Computed values

Formula	Space group	System	Functional	Remark	Energy of the overall reaction per atom removed [eV]
GaF3(01-12) (6-fold coordinated site)	-	reaction Ga* + 3 F* + TMEDA(g) → Ga vacancy + GaF3(TMEDA)(g) (TMEDA = tetramethylethylenediamine) at a top Ga atom (originally bonded to 6 F), surface unit cell of 2.01 nm²	RPBE//r2SCAN+rVV10	not checked against measurements	0.77
(100) facet of HfF4	-	reaction Hf* + 4 F* + 4 NH3(g) → Hf vacancy + Hf(NH2)4(g) + 4 HF(g) at a top Hf atom (originally bonded to 6 F), surface unit cell of 1.52 nm²	RPBE//r2SCAN+rVV10	r2SCAN+rVV10 missed its lab check on which materials etch	5.83
six-coordinate site of α-AlF3(01-12)	-	reaction Al* + 3 F* + 2 CH3SH(g) → Al vacancy + AlF(SCH3)2(g) + 2 HF(g) at a top Al atom (originally bonded to 6 F), surface unit cell of 1.92 nm²	ωB97M-V//r2SCAN+rVV10	r2SCAN+rVV10 missed its lab check on which materials etch	7.04
crystalline MnCl2	R-3m	etch reaction MnCl2(s) + H(Me2amd)(g) → MnCl(Me2amd)(g) + HCl(g) (Me2amd = N,N'-dimethylacetamidinate)	r2SCAN+rVV10	-	2.67
crystalline LaCl3	P63/m	etch reaction LaCl3(s) + 2 HCOOH(g) → LaCl(HCOO)2(g) + 2 HCl(g)	r2SCAN+rVV10	-	3.14
HfO2(-111) (monoclinic, fluorinated surface, 18.3 F/nm²)	-	reaction Hf* + 4 F* + 4 iPrOH(g) → Hf vacancy + Hf(OiPr)4(g) + 4 HF(g) at a top Hf atom (originally bonded to 6 F; already out on the surface, 6.3 Å from its lattice site), rebuilt surface structure, A_cell = 1.31 nm²	ωB97M-V//r2SCAN+rVV10	r2SCAN+rVV10 missed its lab check on which materials etch; the surface has many rebuilt forms, and lower ones may exist; the surface is metastable, as it has a lower form	4.23
bulk CuCl	F-43m	etch reaction CuCl(s) + pyridine(g) → CuCl(py)(g) (py = pyridine)	RPBE//r2SCAN+rVV10	only r2SCAN+rVV10 has a lab check's verdict	-0.43
crystalline SnF4	I4/mmm	etch reaction SnF4(s) + 2 Hdmae(g) → SnF2(dmae)2(g) + 2 HF(g) (dmae = 2-dimethylaminoethoxide)	ωB97M-V//r2SCAN+rVV10	only r2SCAN+rVV10 has a lab check's verdict	0.66